First-principles data

formula & symmetry & system & method & remark & result \\
\hline
RhCu(100) & I41/amd, No. 141 & 11.1 Å slab & PBEsol & - & density of states N(E) averaged over approximately EF ± 0.2 eV 1.284 states/eV per atom \\
CaMgSe2 & Amm2, No. 38 & - & HSE06 & - & calculated band gap Eg 2.90 eV \\
BaZrPd2Sb2(11-20) & P-3m1, No. 164 & 6.8 Å slab & PBEsol & - & surface energy per unit area 0.97 J m⁻² \\
CoI3 & R-3, No. 148 & - & r2SCAN & - & calculated lowest direct band-gap energy E_dir 1.104 eV \\
PbCd3Se2Te2 & Amm2, No. 38 & - & r2SCAN & - & electron band mass 0.37 m_e \\
Mg2PbS3 & - & (11-20) slab, ~8 Å thick, indexed on the ordered crystal's axes, outermost Pb replaced by Hg & MS-PBEl & - & calculated band gap Eg 1.14 eV \\
Ti5Mo3 & Pmm2, No. 25 & B_i^0, 32-atom simulation cell & r2SCAN & - & greatest distance moved by any host atom 0.349 angstrom \\
Mg2RhAu & Fm-3m, No. 225 & Cu_Rh, on 1 of 8 sublattice sites & HSEsol & - & density of states N(E) averaged over approximately EF ± 0.4 eV 0.330 states/eV per atom \\
MoPd6Zn & P4/mmm & neutral Mo-on-Zn antisite, 32-atom cell & HSE06 & - & density of states N(E) averaged over approximately EF ± 0.4 eV 0.533 states/eV per atom \\
ordered TaAs0.4P0.6 & P-6m2, No. 187 & - & PBEsol & - & density of states N(E) averaged over approximately EF ± 0.4 eV 0.183 states/eV per atom \\
C14 Be2W & P63/mmc & Ta substituting for W, 1 in 12 & TM & doubtful: it includes the strain energy of another functional's geometry & substitutional energy 0.26 eV \\
D019 MoIr3 & - & Sr_Mo, on 1 of 6 sublattice sites & HSE06 & - & substitutional energy 3.19 eV \\